At the DFT-PBEsol level, Mg2CdHgTe4 in P3m1 (-2% isotropic strain within the (0001) plane) shows a total energy per atom referenced to zero strain of 5.802 meV/atom and a mean biaxial stress (tension positive) of -1.388 GPa.
According to vdW-DF-cx, Mg3ZnO4 in P4/nmm (-1.5% biaxial strain in the (001) plane) has a total energy per atom referenced to zero strain of 4.364 meV/atom and a mean biaxial stress (tension positive) of -5.273 GPa.